formula; symmetry; case; theory; remark; result
α-Al2O3; R-3c; interstitial Ni, in its lowest form at each charge; DD-r²SCAN; not checked against measurements; "lowest principal value of the elastic dipole (positive if it expands the crystal) (charge 0) 15.8 eV; middle principal value of the elastic dipole (positive if it expands the crystal) (charge 0) 18.0 eV; highest principal value of the elastic dipole (positive if it expands the crystal) (charge 0) 24.2 eV"
SiCl₂I₂ adsorbed on the Si-terminated NbSi₂(101̄2) surface; -; -; detailed balance with unit sticking on r²SCAN+rVV10//rev-vdW-DF2; the same calculation in rev-vdW-DF2 missed its lab check on binding energies; "log10 of the desorption rate constant in s⁻¹ (200 °C) 10.6; log10 of the desorption rate constant in s⁻¹ (300 °C) 11.7; log10 of the desorption rate constant in s⁻¹ (400 °C) 12.4"
clean silicon (001) 2×1 surface with one carbon atom just beneath the site; -; reaction PH3(g) → PH2* + H* (dissociative adsorption) at the two atoms of one dimer (bare Si and bare Si), periodic surface cell, 2.36 nm²; transition-state theory on HSE06-D3(BJ)//r²SCAN+rVV10; r2SCAN+rVV10 missed its lab check on barriers; log10 of the rate of crossing the barrier in s⁻¹ (from the gas at 1 Torr, per free site, 1000 °C) 4.7
H-covered Mo(110) at a coverage of 1.2 H atoms/nm², starting from the clean surface; -; 0.84 nm^2 surface supercell; r²SCAN+rVV10; -; number of broken back bonds in the cell 0.0
pristine AlN(101̄0); -; "N atom (in C2H6N; bonded to 2 C, and to Al of the surface) of the adsorbed product of the step Hf(NMe2)4 → Hf(NMe2)3* + NMe2*, coverage = 1.08/nm2"; PBEsol ΔSCF on r²SCAN+rVV10 geometries; "its lab check passed, but had no case like this; the product may have lower forms"; "core-level N 1s binding energy (from the vacuum level of the adsorbate-free surface, calibrated to one measured line) 402.91 eV; core-level N 1s binding-energy shift (relative to the substrate's own line) 1.56 eV"
diffusion of the Co vacancy along the coincidence interface of Si-terminated CoSi2(111) with Si-terminated 3C-SiC(111); -; matched at 9:13 surface cells, rotated by 13.9°, SiC strained by 1.5% and 1.5%; r2SCAN meta-GGA; "this method missed its lab check; an idealized interface"; segregation energy from the same defect in bulk CoSi2 (negative if bound) -0.87 eV
gas-phase reaction Ni(EtCp)2 + NH3 → Ni(EtCp)(NH2) + EtCpH; -; -; transition-state theory on PBE0-D3(BJ); "not checked against measurements; the saddle lies below the separated products; the barrier from the reactants' complex may be much higher"; "log10 of the rate per molecule in s⁻¹ under 100 Pa of the co-reactant (200 °C) -10.6; log10 of the rate per molecule in s⁻¹ under 100 Pa of the co-reactant (300 °C) -8.4; log10 of the rate per molecule in s⁻¹ under 100 Pa of the co-reactant (400 °C) -6.8"
gas-phase dissociative ionization e⁻ + MoO2Me → MoO2 + CH3⁺ + 2 e⁻; -; -; B2GP-PLYP-D3(BJ)//ωB97X-D3(BJ); not checked against measurements; thermochemical threshold energy at 0 K 12.80 eV
gaseous MoEtCl3; -; name: trichloro(ethyl)molybdenum; ωB97X-D3(BJ); -; zero-point energy 1.863 eV
dissociative electron ionisation of an isolated RuOBr₃ molecule into RuBr₃⁺, atomic oxygen and 2 outgoing electrons; -; -; r²SCAN-D4//ωB97X-D3(BJ); "not checked against measurements; a ground state's spin is unsure"; thermochemical threshold energy at 0 K 13.44 eV
diamond cubic Si; Fd3̄m, cubic; substitutional C dopant (C(Si)); r²SCAN with HSE06 band edges; -; only stable charge 0.00 e
gas-phase reaction WF6 + Si(NH2)4 → W(NH2)F5 + SiF(NH2)3; -; "second reactant: a molecular model of an amino group; surface modeled: silicon nitride"; PW6B95-D3(BJ)//ωB97X-D3(BJ); "not checked against measurements; part of the path wasn't followed, so the barrier may be higher"; transition-state enthalpy at 298 K (relative to the separated reactants, singlet path) 25.8 kJ/mol
a 3-layer stack of MoS2 in AbA BcB CbC stacking; -; sites lettered from the bottom, anions in capitals; r²SCAN+rVV10; not checked against measurements; "mean electrostatic potential at layer 2's atoms minus layer 1's (from the bottom) -47.4 mV; electron transfer upward from layer 1 to layer 2 1.69 ×10¹² cm⁻²; mean electrostatic potential at layer 3's atoms minus layer 2's (from the bottom) -8.3 mV; electron transfer upward from layer 2 to layer 3 0.05 ×10¹² cm⁻²"
monoclinic (P21/c) Hf0.5Zr0.5O2 with La on 6.25% of the cation sites and compensating vacancies on 1.56% of the O sites; -; clamped to the polar phase's (001) plane at -1% biaxial strain, in its own lowest orientation, one quasi-random Hf15Zr15La2O63 cell; DFT-LDA; not checked against measurements; energy relative to the polar Pca21 film -8.0 meV per formula unit
bare Cu(111); -; C atom (bonded to 3 H and Si) of intact adsorbed SiH3Me, coverage 1.14 per nm²; r²SCAN ΔSCF on r²SCAN+rVV10 geometries; not checked against measurements; "core-level C 1s binding-energy shift (relative to C bonded to 3 H and Si in gaseous SiH3Me, after adding the adsorbate-free surface's work function) -1.56 eV; initial-state part of the C 1s shift (relative to C bonded to 3 H and Si in gaseous SiH3Me, after adding the adsorbate-free surface's work function) 0.75 eV; final-state (screening) part of the C 1s shift (relative to C bonded to 3 H and Si in gaseous SiH3Me, after adding the adsorbate-free surface's work function) -2.31 eV"
monoclinic HfO2; P21/c; P on O's site, charge -1, on the O site with 3 Hf at 2.04 to 2.14 Å, atom: P with 5 Hf at 2.38 to 3.06 Å and 8 O at 2.72 to 3.07 Å, part of the defect; r2SCAN meta-GGA; -; Bader charge of P (ground state) -1.33 e
gas-phase reaction SiH3N(C(CH3)(NCH(CH3)2))(CH(CH3)2) → CH3CH(CH3)NC(CH3)NC(CH3)CH3 + SiH4; -; -; rev-vdW-DF2//PBE0-D3(BJ); the same calculation in ωB97M-V missed its lab check on main-group barriers; activation enthalpy at 298 K (one step) 194.5 kJ/mol
Ti; P6₃/mmc, hexagonal; vacancy-mediated migration of Al, Ti-site substitutional–vacancy pair, vacancy also on the Ti site; RPBE on r²SCAN geometries; not checked against measurements; "migration barrier (within the (001) plane) 0.87 eV; upper bound on the migration barrier (in all three dimensions) 1.03 eV; top of the highest hop in which the guest moves (above the lowest guest-vacancy pair) 0.87 eV; solute-vacancy binding energy (positive if they attract) 0.03 eV"
polar orthorhombic (Pca21) ZrO2 with Ba on 6.25% of the cation sites and compensating vacancies on 3.12% of the O sites; -; (001) film at 0% biaxial strain, one quasi-random Zr30Ba2O62 cell, single domain, axis 1 the long one and 3 along the polarization as counted from fluorite; DFT-LDA; not checked against measurements; "piezoelectric constant e33 -1.95 C/m²; piezoelectric constant e31 -1.12 C/m²; piezoelectric constant e32 -2.16 C/m²; piezoelectric constant e15 -0.20 C/m²; piezoelectric constant e24 0.57 C/m²"
CaF2; Fm-3m; As migration by the interstitial mechanism, path: the lowest for long-range travel within one plane, charge -1; r2SCAN meta-GGA; "a rival form or path lies close; not checked against measurements"; "migration barrier at a hydrostatic volume change of -1.5% 0.119 eV; migration barrier at -2% biaxial strain in the (001) plane in the most favourable orientation 0.106 eV; migration barrier at -1% strain under uniaxial stress along [110] in the most favourable orientation 0.133 eV"
clean Ru(0001) surface; -; "C atom (in C14H16Ru; bonded to H, 2 C and Ru; one of 5 alike) of reacted Ru(EtCp)2 (split into C14H16Ru (on Ru) and 2 × H (on Ru)), coverage = 0.99/nm2"; PBEsol ΔSCF on r²SCAN+rVV10 geometries; "not checked against measurements; other products may be lower"; core-level C 1s binding-energy shift (relative to C bonded to H, 2 C and Ru in gaseous Ru(EtCp)2, 1.43, 1.43 and 2.18 Å from its heavy neighbours, after adding the adsorbate-free surface's work function) -0.32 eV
a-In–Ga–Zn–O with cation ratio In:Ga:Zn = 3:1:2; -; 12 Ga atoms, sample 2, generated by quenching, no defect introduced; r2SCAN meta-GGA; "such values missed their lab check; a learned potential made the glass"; "mean size of the quadrupole coupling C_Q of ⁷¹Ga (over all) 17.5 MHz; mean size of the quadrupole coupling C_Q of ⁷¹Ga (over the 6 bonded to 4 O) 18.6 MHz; mean size of the quadrupole coupling C_Q of ⁷¹Ga (over the 5 bonded to 5 O) 15.9 MHz"
InP; F4̄3m, cubic; (110) biaxial tension, equal in-plane strains, zero out-of-plane normal stress; r2SCAN meta-GGA; -; "distance between the In-P neighbours that the load stretches most (at 0% biaxial strain) 2.558 Å; distance between the In-P neighbours that the load stretches most (at 0.8% biaxial strain) 2.571 Å; distance between the In-P neighbours that the load stretches most (at 2% biaxial strain) 2.592 Å; distance between the In-P neighbours that the load stretches most (at 4% biaxial strain) 2.630 Å; distance between the In-P neighbours that the load stretches most (at 6% biaxial strain) 2.674 Å; distance between the In-P neighbours that the load stretches most (at 8% biaxial strain) 2.721 Å"
indium gallium oxide (amorphous, 1 In per 2 Ga); -; "In atom (neighbours O at 2.14, 2.14, 2.18, 2.34, 2.59 and 2.60 Å; H at 1.90 Å; nearest metal In at 3.09 Å; 1.9 Å from the defect) at an O vacancy holding one H (charge +1; as H on metal; the missing O was bonded to 4 In; nearest metals In at 2.1 Å, In at 2.2 Å, In at 2.3 Å, Ga at 3.3 Å and In at 3.6 Å)"; r2SCAN meta-GGA; "such values missed their lab check, which had only other elements; a learned potential made the glass"; "quadrupole coupling C_Q of ¹¹⁵In 232 MHz; field-gradient asymmetry η 0.74"